Calculated properties

HSE06 predicts that orthorhombic BeAl2Se4 [Pnma, #62] has a calculated electronic band gap of 2.57 eV.
r²SCAN+U predicts that KPb2MgZnV3O12 [I41/a] has a ΔE_f of -2.26 eV per atom.
r²SCAN, for the best-conducting or the mean polarisation gives cubic Ba3LaV2Mo2O12 [Pn-3m, #224] (wavelength: 555, thickness: 200) (remark: above a zero of ε1 at 0.49 eV that is too damped to count) an E_pl of the lowest plasmon mode (best-conducting or average polarization) of 1.99 eV.
linear response in r²SCAN predicts that trigonal CaAl4Ti5N10 [P3m1, #156] (spin-orbit: if heavy) has an electron-phonon coupling parameter λ_el-ph of 1.01.
r2SCAN gives hexagonal RbAg2Au3 [P6/mmm, #191] a net spin moment of 0.00 μB per atom.
Boltzmann equation in r²SCAN+rVV10 predicts that BeSeO4 [C2221] has a coherence fraction κ_C/(κ_P + κ_C) at 300 K from r2SCAN BTE calculations of 3.34 %, a ratio of largest to smallest principal lattice thermal conductivity at 300 K from the phonon Boltzmann equation at the r²SCAN level of 1.35, a lattice thermal conductivity along the least conductive direction at 300 K (BTE, r2SCAN) of 6.05 W m⁻¹ K⁻¹, a r2SCAN BTE mode-averaged phonon linewidth normalized by frequency at 300 K of 1.56 % and a mean phonon thermal conductivity κ_ph at 300 K calculated using r2SCAN with van der Waals corrections of 6.9 W m⁻¹ K⁻¹.
r2SCAN predicts that rhombohedral LaHfN2 [R-3m, #166] has a minimum principal-axis plasma energy ħω_p,min of 4.58 eV, an ω_p,mid/ω_p,max (principal values) of 1, a solar absorptance of a flat surface of 47 %, a luminous transmittance in daylight (10 nm film) of 78 %, a negative of the ratio of the real to the imaginary part of the permittivity at 633 nm of 0.77 and a R at 633 nm of 42 %.
r2SCAN predicts that hexagonal La2Zn3Ga6 [P-62m, #189] has a ΔE_f of -0.49 eV per atom.
r2SCAN gives orthorhombic GaO [Pbca, #61] (gap: G0W0, wavelength: 589, thickness: 500) a calculated E_P at the smallest direct gap of 4.42 eV.
HSE06 gives ZnHfN2 [P3m1] (temperature: 300) a lattice part of the thermal conductivity parallel to c at 300 K (Boltzmann transport theory, HSE06 hybrid DFT) of 8.25 W m⁻¹ K⁻¹.
HSE06+D3 gives Ga5As5H5I2BrCl2 [Pmn21] a volume of 22.2 Å³ per atom.
BEEF-vdW against the same mixture relaxed again gives Ni10Si3O16 [R-3m] (compare: mixture) a formation energy from competing phases (BEEF-vdW) of 24 meV per atom.
r²SCAN+U predicts that monoclinic Bi2FeGaO6 [Pc, #7] has a ΔE vs. competing phases of 33 meV per atom.
r2SCAN predicts that tetragonal TiZnGe [P4/nmm, #129] has a calculated electronic band gap of 0.00 eV.
r²SCAN+rVV10 gives orthorhombic Sn3SbTe2(105) [Immm, #71] a γ_surf of 0.38 J/m².
r2SCAN predicts that rhombohedral BaPdF6 [R-3m, #166] has a ΔE_f of -2.61 eV per atom.
r2SCAN predicts that triclinic Mg11Cu2Sb8(001) [P-1, #2] has a γ_surf of 0.49 J/m².
r2SCAN predicts that trigonal ScMg8N2 [P-3m1, #164] has a net spin moment of 0.00 μB per atom.
HSE06+D3 predicts that rhombohedral Si2As [R-3, #148] has a net spin moment of 0.00 μB per atom.
r²SCAN, for the best-conducting or the mean polarisation gives CsPrCuTe3 [Cmcm] an E_pl of the lowest plasmon mode (best-conducting or average polarization) of 1.44 eV.
r2SCAN gives tetragonal Pb5MnTi4O15 [P4, #75] a volume of 12.8 Å³ per atom.
r2SCAN predicts that tetragonal SrAu2O4 [I4_1/a, #88] has a temperature derivative of the energy gap near 300 K at constant lattice parameters, from r2SCAN lattice dynamics of -0.601 meV/K.
r2SCAN predicts that trigonal Lu2ZrN3 [P-3m1, #164] has a calculated electronic band gap of 0.00 eV.
r²SCAN+rVV10 predicts that rhombohedral CsAcS2 [R-3m, #166] has a G of 21 GPa and a Young's modulus (Y) of 53 GPa.